Simulation summary

At the r2SCAN+rVV10 with HSE06 band edges level, tetragonal BaSe3(101) covered by hexagonal YSi2(10-11) (remark: this method failed a lab check: a barrier's change between two metals on one substrate) shows an electron barrier of 0.481 eV and a hole barrier of 1.38 eV.